DFT results

The initial uptake of tetrakis(dimethylamido)hafnium after the inhibitor aniline (100 Pa; a full layer wherever it stays) on bare W(110) vs. β-Si<sub>3</sub>N<sub>4</sub>(0001) (6.0 nm⁻² OH, 6.0 nm⁻² NH) (precursor at 10 Pa) was studied in transition-state theory on optB88-vdW//r2SCAN+rVV10 (no better than guessing on published processes) (remark: r2SCAN+rVV10 missed its lab check on sticking probabilities; first steps on ideal surfaces, not a film's selectivity; the slab has a lower form; this approach missed its lab check on selectivity; uptake on W(110) is rough), where its decades of uptake selectivity, W(110) over hydroxylated Si<sub>3</sub>N<sub>4</sub>, at 150 °C equals -4.1, its decades of uptake selectivity, W(110) over hydroxylated Si<sub>3</sub>N<sub>4</sub>, at 250 °C equals -5.4 and its decades of uptake selectivity, W(110) over hydroxylated Si<sub>3</sub>N<sub>4</sub>, at 350 °C equals -6.2.